Relaxed structures from a DFT study of interstitial Mn at the perfect screw dislocation in Si (Fd-3m)

They can include metastable forms and reference structures, such as a clean host or a free molecule. Learned potentials proposed many of the starting structures, and made any amorphous part.

The defect in the dipole's cell (MnSi576, net moment 5 μB), relaxed in r2SCAN:
577
Lattice="20.3435 -18.8596 1.9249 19.8426 18.8596 -1.9245 0 0 15.3992" pbc="T T T"
Si 28.891 9.811 -0.961
Si 13.282 8.969 -0.692
Si 26.659 9.064 -0.741
Si 13.278 6.613 -0.626
Si 15.502 9.774 -0.553
Si 24.411 13.01 -0.578
Si 17.76 5.878 -0.462
Si 24.436 5.926 -0.538
Si 19.978 6.686 -0.452
Si 19.971 9.042 -0.495
Si 22.192 9.847 -0.538
Si 15.503 12.132 -0.52
Si 22.188 12.205 -0.486
Si 17.721 12.935 -0.445
Si 17.788 3.524 -0.32
Si 17.7 15.29 -0.314
Si 19.911 16.106 -0.292
Si 13.57 -0.454 0.05
Si 15.734 0.364 -0.028
Si 39.056 0.386 0.007
Si 19.847 18.457 -0.045
Si 26.699 -0.383 0.051
Si 5.596 0.441 0.082
Si 24.649 -3.509 0.407
Si 13.505 -2.813 0.36
Si 5.486 2.785 0.36
Si 34.532 3.484 0.392
Si 28.805 0.507 0.546
Si 32.312 2.678 0.53
Si 11.319 -3.703 0.644
Si 26.872 -2.71 0.557
Si 7.718 3.508 0.61
Si 11.306 -6.022 0.717
Si 7.711 5.882 0.705
Si 29.148 -6.669 0.845
Si 30.012 6.662 0.84
Si 29.145 -9.034 0.921
Si 30.019 9.024 0.917
Si 9.055 -6.689 1.041
Si 9.926 9.016 0.973
Si 9.925 6.652 1.052
Si 31.366 -5.906 1.186
Si 27.73 3.652 1.238
Si 27.764 5.981 1.155
Si 12.162 9.76 1.192
Si 25.544 9.849 1.228
Si 31.36 -3.533 1.272
Si 14.409 5.844 1.345
Si 25.544 12.214 1.295
Si 6.763 -2.665 1.377
Si 12.204 2.678 1.351
Si 16.63 6.647 1.439
Si 23.319 6.709 1.398
Si 16.625 9.003 1.388
Si 23.316 9.066 1.368
Si 18.845 9.808 1.43
Si 14.382 12.912 1.395
Si 4.544 -3.487 1.499
Si 33.588 -2.799 1.534
Si 25.544 2.787 1.532
Si 14.425 3.487 1.493
Si 21.099 5.906 1.478
Si 18.838 12.163 1.474
Si 21.055 12.969 1.462
Si 10.287 -0.55 1.604
Si 18.91 2.736 1.638
Si 21.12 3.55 1.613
Si 21.028 15.323 1.604
Si 33.514 -0.454 1.854
Si 23.327 -0.387 1.927
Si 2.195 0.415 1.906
Si 12.406 0.354 1.885
Si 18.986 0.386 1.902
Si 25.489 0.435 1.859
Si 35.727 0.363 1.926
Si 16.78 -0.432 1.954
Si 6.676 -0.34 2.029
Si 19.156 -16.122 2.18
Si 21.368 -15.307 2.202
Si 21.277 -3.542 2.213
Si 16.831 -2.785 2.187
Si 21.348 -12.952 2.334
Si 19.089 -6.701 2.34
Si 14.619 -3.59 2.291
Si 23.488 -2.727 2.263
Si 35.66 2.707 2.266
Si 4.36 3.573 2.286
Si 16.886 -12.216 2.373
Si 23.566 -12.15 2.41
Si 16.877 -9.859 2.424
Si 23.566 -9.792 2.443
Si 19.099 -9.056 2.382
Si 14.631 -5.946 2.42
Si 21.307 -5.896 2.352
Si 14.663 -13.016 2.465
Si 25.791 -6.63 2.52
Si 10.155 -2.774 2.511
Si 12.412 -9.094 2.62
Si 25.786 -8.986 2.581
Si 12.416 -6.744 2.629
Si 28.04 -3.496 2.594
Si 31.154 3.497 2.564
Si 28.027 -5.864 2.71
Si 8.813 2.866 2.657
Si 31.151 5.858 2.697
Si 8.711 0.56 2.933
Si 28.892 9.827 2.894
Si 7.935 -5.868 3.032
Si 28.744 0.595 2.992
Si 11.059 5.848 3.044
Si 32.512 -6.75 3.109
Si 28.9 2.905 3.104
Si 26.654 6.719 3.134
Si 26.66 9.075 3.13
Si 7.947 -3.499 3.153
Si 30.25 -2.768 3.211
Si 11.061 3.482 3.185
Si 13.284 6.631 3.23
Si 13.28 8.991 3.163
Si 24.432 5.935 3.321
Si 15.505 9.78 3.298
Si 22.19 9.84 3.308
Si 15.5 12.136 3.33
Si 24.409 12.998 3.26
Si 34.714 -3.591 3.45
Si 17.754 5.87 3.387
Si 19.974 6.678 3.394
Si 19.969 9.034 3.352
Si 22.186 12.197 3.36
Si 17.718 12.94 3.407
Si 3.395 -2.719 3.481
Si 15.563 2.699 3.476
Si 17.778 3.514 3.526
Si 24.437 3.581 3.453
Si 17.695 15.295 3.541
Si 36.926 -2.785 3.553
Si 22.23 2.77 3.561
Si 19.906 16.107 3.564
Si 3.24 -0.379 3.821
Si 36.889 -0.432 3.797
Si 26.714 -0.344 3.765
Si 15.609 0.357 3.832
Si 22.27 0.421 3.83
Si 39.091 0.385 3.842
Si 19.838 18.457 3.835
Si 13.383 -0.459 3.933
Si 20.088 -0.404 3.858
Si 5.406 0.435 3.899
Si 32.501 0.365 3.872
Si 22.493 -16.095 4.101
Si 18.034 -15.343 4.14
Si 17.949 -3.57 4.128
Si 20.159 -2.755 4.107
Si 24.633 -3.492 4.25
Si 13.492 -2.804 4.21
Si 30.392 -0.56 4.157
Si 5.472 2.793 4.211
Si 18.009 -12.987 4.277
Si 24.687 -12.933 4.337
Si 20.229 -12.18 4.268
Si 20.221 -9.823 4.31
Si 15.755 -6.726 4.333
Si 22.436 -6.661 4.303
Si 17.973 -5.925 4.259
Si 34.523 3.492 4.251
Si 13.54 -12.237 4.434
Si 15.758 -9.082 4.365
Si 22.443 -9.02 4.353
Si 24.658 -5.855 4.4
Si 26.851 -2.673 4.373
Si 32.301 2.689 4.393
Si 26.91 -12.153 4.509
Si 13.539 -9.885 4.5
Si 26.911 -9.798 4.522
Si 11.26 -3.526 4.458
Si 7.657 3.682 4.496
Si 11.266 -5.901 4.553
Si 7.67 6.001 4.571
Si 29.148 -6.689 4.696
Si 30.015 6.663 4.686
Si 29.14 -9.047 4.768
Si 9.93 9.022 4.823
Si 30.019 9.024 4.763
Si 9.05 -6.669 4.898
Si 9.922 6.664 4.897
Si 31.4 -6.022 5.016
Si 27.786 5.93 5.026
Si 31.41 -3.701 5.08
Si 27.778 3.575 5.112
Si 12.161 9.767 5.063
Si 25.53 9.872 5.08
Si 25.531 12.225 5.15
Si 6.773 -2.697 5.198
Si 12.214 2.648 5.23
Si 14.408 5.833 5.196
Si 23.309 6.716 5.25
Si 16.626 9 5.238
Si 23.31 9.071 5.219
Si 4.551 -3.505 5.336
Si 14.433 3.47 5.349
Si 21.093 5.91 5.33
Si 16.631 6.641 5.29
Si 18.848 9.806 5.279
Si 18.843 12.163 5.321
Si 14.383 12.911 5.251
Si 21.063 12.972 5.31
Si 33.595 -2.812 5.378
Si 25.563 2.797 5.377
Si 8.691 0.53 5.454
Si 18.902 2.738 5.487
Si 21.111 3.556 5.465
Si 21.04 15.328 5.45
Si 33.66 -0.453 5.704
Si 6.571 -0.373 5.733
Si 18.97 0.387 5.738
Si 25.614 0.449 5.674
Si 16.78 -0.433 5.763
Si 23.413 -0.373 5.766
Si 2.2 0.413 5.809
Si 35.827 0.36 5.773
Si 12.304 0.323 5.88
Si 19.166 -16.125 6.027
Si 21.378 -15.315 6.049
Si 16.827 -2.783 6.03
Si 14.617 -3.593 6.137
Si 21.283 -3.533 6.066
Si 23.494 -2.716 6.116
Si 35.676 2.701 6.106
Si 4.357 3.572 6.142
Si 21.354 -12.959 6.182
Si 16.885 -12.211 6.226
Si 19.099 -9.051 6.235
Si 19.091 -6.695 6.194
Si 21.31 -5.889 6.204
Si 14.663 -13.011 6.323
Si 23.573 -12.157 6.26
Si 16.878 -9.854 6.276
Si 23.565 -9.801 6.292
Si 14.633 -5.947 6.262
Si 12.408 -9.085 6.443
Si 25.792 -9.02 6.424
Si 12.409 -6.728 6.432
Si 25.784 -6.659 6.36
Si 28.002 -3.511 6.405
Si 8.821 2.753 6.363
Si 31.126 3.489 6.425
Si 28.008 -5.876 6.548
Si 10.165 -2.883 6.505
Si 31.137 5.857 6.548
Si 30.375 -0.588 6.645
Si 28.89 9.82 6.742
Si 10.269 -0.578 6.782
Si 7.918 -5.863 6.891
Si 30.249 -2.894 6.92
Si 11.042 5.845 6.888
Si 32.509 -6.743 6.994
Si 7.917 -3.498 7.032
Si 28.898 2.805 7.023
Si 11.029 3.477 7.007
Si 26.641 6.745 6.957
Si 13.283 8.968 7.012
Si 26.653 9.088 6.966
Si 13.278 6.612 7.076
Si 15.503 9.773 7.148
Si 24.413 13.007 7.123
Si 17.762 5.878 7.24
Si 24.43 5.94 7.165
Si 19.979 6.686 7.249
Si 19.972 9.042 7.206
Si 22.193 9.847 7.162
Si 15.503 12.131 7.18
Si 22.189 12.205 7.214
Si 34.71 -3.594 7.302
Si 3.415 -2.722 7.324
Si 15.58 2.707 7.337
Si 24.439 3.588 7.293
Si 17.721 12.934 7.255
Si 36.92 -2.786 7.411
Si 22.232 2.772 7.405
Si 17.79 3.524 7.383
Si 17.701 15.288 7.387
Si 19.911 16.105 7.409
Si 32.393 0.318 7.58
Si 3.373 -0.378 7.683
Si 20.078 -0.401 7.699
Si 26.623 -0.383 7.682
Si 36.874 -0.437 7.683
Si 15.738 0.366 7.677
Si 22.281 0.421 7.654
Si 39.062 0.385 7.71
Si 19.847 18.456 7.659
Si 13.573 -0.452 7.753
Si 5.597 0.44 7.782
Si 28.726 0.572 7.807
Si 22.489 -16.093 7.963
Si 18.042 -15.339 7.984
Si 17.945 -3.563 7.977
Si 20.157 -2.752 7.957
Si 18.014 -12.985 8.124
Si 20.232 -12.18 8.114
Si 17.967 -5.92 8.109
Si 24.634 -3.51 8.095
Si 13.507 -2.811 8.062
Si 5.486 2.784 8.06
Si 34.523 3.471 8.085
Si 24.689 -12.933 8.197
Si 20.223 -9.825 8.157
Si 15.753 -9.08 8.216
Si 22.443 -9.022 8.201
Si 15.748 -6.723 8.185
Si 22.435 -6.666 8.151
Si 24.657 -5.868 8.244
Si 26.851 -2.703 8.232
Si 32.304 2.646 8.203
Si 13.527 -12.226 8.285
Si 13.525 -9.862 8.347
Si 11.321 -3.7 8.345
Si 7.718 3.507 8.31
Si 26.904 -12.134 8.407
Si 26.907 -9.784 8.399
Si 11.308 -6.019 8.418
Si 7.711 5.882 8.405
Si 29.143 -6.679 8.539
Si 30.017 6.675 8.539
Si 29.143 -9.041 8.619
Si 30.023 9.033 8.617
Si 9.055 -6.682 8.742
Si 9.925 9.016 8.673
Si 9.925 6.652 8.752
Si 31.367 -5.931 8.87
Si 31.363 -3.57 8.936
Si 27.747 3.698 8.924
Si 27.764 6.015 8.859
Si 12.159 9.765 8.895
Si 25.543 9.855 8.94
Si 14.408 5.846 9.047
Si 25.545 12.218 9.002
Si 6.764 -2.666 9.078
Si 12.204 2.678 9.052
Si 16.63 6.647 9.14
Si 23.318 6.715 9.103
Si 16.624 9.004 9.089
Si 23.315 9.071 9.071
Si 18.845 9.808 9.131
Si 14.38 12.913 9.094
Si 4.545 -3.489 9.2
Si 33.581 -2.809 9.227
Si 25.564 2.819 9.22
Si 14.424 3.488 9.195
Si 21.1 5.908 9.183
Si 18.838 12.163 9.174
Si 21.056 12.969 9.163
Si 10.287 -0.549 9.304
Si 18.915 2.738 9.342
Si 21.125 3.553 9.319
Si 21.028 15.322 9.304
Si 33.483 -0.464 9.52
Si 25.517 0.469 9.539
Si 23.355 -0.376 9.631
Si 2.196 0.415 9.609
Si 12.406 0.354 9.586
Si 18.99 0.388 9.617
Si 35.705 0.355 9.611
Si 16.784 -0.43 9.662
Si 6.677 -0.341 9.729
Si 19.157 -16.123 9.881
Si 21.368 -15.308 9.903
Si 21.284 -3.537 9.914
Si 16.835 -2.783 9.89
Si 21.347 -12.953 10.034
Si 19.091 -6.699 10.04
Si 14.622 -3.588 9.992
Si 23.497 -2.72 9.962
Si 35.653 2.699 9.961
Si 4.36 3.574 9.986
Si 16.882 -12.22 10.072
Si 23.565 -12.152 10.11
Si 16.876 -9.861 10.123
Si 23.563 -9.795 10.142
Si 19.099 -9.056 10.082
Si 14.634 -5.943 10.121
Si 21.311 -5.892 10.052
Si 14.658 -13.025 10.16
Si 25.784 -6.639 10.214
Si 10.156 -2.773 10.212
Si 31.167 3.48 10.242
Si 12.416 -9.088 10.32
Si 25.783 -8.992 10.28
Si 12.418 -6.74 10.329
Si 28.015 -3.514 10.265
Si 28.829 0.551 10.258
Si 28.018 -5.878 10.402
Si 8.813 2.867 10.357
Si 31.155 5.846 10.386
Si 8.711 0.561 10.633
Si 28.894 9.828 10.597
Si 7.935 -5.866 10.734
Si 28.923 2.842 10.74
Si 11.058 5.85 10.745
Si 32.506 -6.742 10.812
Si 30.233 -2.833 10.849
Si 26.662 6.713 10.848
Si 26.665 9.073 10.842
Si 7.947 -3.497 10.854
Si 11.06 3.483 10.885
Si 13.282 6.636 10.931
Si 13.277 8.998 10.866
Si 24.437 5.939 11.024
Si 15.503 9.782 10.998
Si 22.189 9.841 11.011
Si 15.497 12.139 11.031
Si 24.408 13 10.964
Si 34.71 -3.591 11.147
Si 24.454 3.587 11.149
Si 17.754 5.871 11.088
Si 19.973 6.68 11.096
Si 19.968 9.036 11.054
Si 22.186 12.198 11.062
Si 17.716 12.942 11.106
Si 3.395 -2.72 11.182
Si 15.563 2.699 11.176
Si 17.778 3.515 11.227
Si 17.692 15.297 11.239
Si 36.922 -2.785 11.25
Si 22.247 2.771 11.264
Si 19.904 16.108 11.263
Si 26.827 -0.35 11.392
Si 30.351 -0.596 11.54
Si 3.241 -0.379 11.522
Si 36.869 -0.433 11.49
Si 15.606 0.357 11.534
Si 22.309 0.422 11.542
Si 39.077 0.384 11.539
Si 19.832 18.458 11.531
Si 13.381 -0.459 11.634
Si 20.115 -0.401 11.567
Si 32.473 0.341 11.558
Si 5.406 0.436 11.6
Si 22.494 -16.095 11.802
Si 18.028 -15.346 11.838
Si 17.956 -3.569 11.829
Si 20.169 -2.753 11.81
Si 24.649 -3.488 11.946
Si 13.492 -2.803 11.91
Si 5.472 2.794 11.911
Si 34.516 3.48 11.948
Si 18.007 -12.99 11.976
Si 24.688 -12.932 12.037
Si 20.227 -12.181 11.968
Si 20.222 -9.822 12.009
Si 15.757 -6.727 12.033
Si 22.443 -6.657 12.002
Si 17.976 -5.924 11.959
Si 13.542 -12.243 12.13
Si 15.759 -9.084 12.064
Si 22.445 -9.017 12.053
Si 24.668 -5.852 12.099
Si 26.877 -2.673 12.071
Si 32.292 2.669 12.083
Si 26.911 -12.151 12.209
Si 13.54 -9.889 12.198
Si 26.912 -9.796 12.222
Si 11.26 -3.526 12.159
Si 7.657 3.684 12.197
Si 11.267 -5.901 12.254
Si 7.67 6.003 12.271
Si 29.147 -6.683 12.394
Si 30.03 6.648 12.381
Si 29.141 -9.042 12.468
Si 9.929 9.027 12.524
Si 30.021 9.013 12.461
Si 9.051 -6.668 12.6
Si 9.922 6.668 12.597
Si 31.393 -5.997 12.718
Si 27.817 5.88 12.721
Si 31.401 -3.668 12.774
Si 27.818 3.487 12.813
Si 12.157 9.782 12.764
Si 25.531 9.87 12.784
Si 6.773 -2.696 12.899
Si 12.213 2.649 12.929
Si 14.407 5.834 12.894
Si 16.625 9.002 12.937
Si 23.311 9.069 12.921
Si 25.532 12.224 12.852
Si 4.551 -3.503 13.038
Si 14.432 3.471 13.047
Si 21.094 5.91 13.03
Si 16.629 6.643 12.989
Si 23.311 6.713 12.952
Si 18.846 9.808 12.978
Si 18.841 12.165 13.02
Si 14.381 12.916 12.953
Si 21.062 12.973 13.01
Si 33.594 -2.81 13.077
Mn 28.791 0.534 13.103
Si 25.578 2.792 13.076
Si 21.038 15.33 13.149
Si 8.691 0.531 13.154
Si 18.905 2.738 13.184
Si 21.115 3.555 13.162
Si 33.626 -0.456 13.409
Si 6.571 -0.373 13.433
Si 18.973 0.386 13.433
Si 25.727 0.451 13.372
Si 16.782 -0.434 13.46
Si 23.484 -0.384 13.468
Si 2.196 0.414 13.506
Si 35.802 0.359 13.468
Si 12.301 0.323 13.579
Si 19.162 -16.125 13.725
Si 21.375 -15.315 13.748
Si 16.827 -2.785 13.728
Si 14.617 -3.595 13.836
Si 21.295 -3.53 13.767
Si 23.517 -2.724 13.821
Si 35.671 2.701 13.807
Si 4.357 3.573 13.841
Si 21.354 -12.958 13.881
Si 16.882 -12.216 13.925
Si 19.1 -9.052 13.935
Si 19.095 -6.695 13.893
Si 21.316 -5.887 13.904
Si 14.659 -13.02 14.021
Si 23.574 -12.155 13.959
Si 16.877 -9.857 13.975
Si 23.568 -9.798 13.991
Si 14.632 -5.95 13.961
Si 12.409 -9.091 14.142
Si 25.796 -9.015 14.124
Si 12.409 -6.733 14.131
Si 25.791 -6.651 14.062
Si 28.017 -3.495 14.115
Si 8.822 2.754 14.063
Si 31.133 3.465 14.124
Si 10.164 -2.884 14.204
Si 28.017 -5.865 14.25
Si 31.137 5.84 14.251
Si 10.267 -0.578 14.482
Si 7.918 -5.864 14.591
Si 30.262 -2.859 14.633
Si 11.042 5.846 14.587
Si 26.655 6.711 14.646
Si 32.501 -6.721 14.7
Si 7.917 -3.498 14.732
Si 30.393 -0.539 14.658
Si 11.029 3.478 14.706
Si 28.942 2.694 14.781
Si 34.707 -3.59 15.004
Si 3.413 -2.719 15.023
Si 15.579 2.706 15.033
Si 24.443 3.572 14.996
Si 36.918 -2.783 15.11
Si 22.233 2.766 15.1
Si 22.298 0.415 15.338
Si 32.446 0.359 15.335
Si 3.371 -0.376 15.38
Si 20.088 -0.405 15.384
Si 36.865 -0.433 15.379
Si 22.488 -16.092 15.662
Si 18.039 -15.341 15.683
Si 17.945 -3.565 15.675
Si 20.158 -2.755 15.653
Si 18.013 -12.986 15.823
Si 20.231 -12.181 15.813
Si 17.967 -5.922 15.807
Si 24.69 -12.931 15.896
Si 20.224 -9.825 15.857
Si 15.751 -9.084 15.915
Si 22.445 -9.021 15.901
Si 15.746 -6.726 15.883
Si 22.439 -6.665 15.852
Si 24.663 -5.867 15.948
Si 13.527 -12.236 15.985
Si 13.523 -9.87 16.046
Si 26.906 -12.13 16.107
Si 26.91 -9.779 16.1
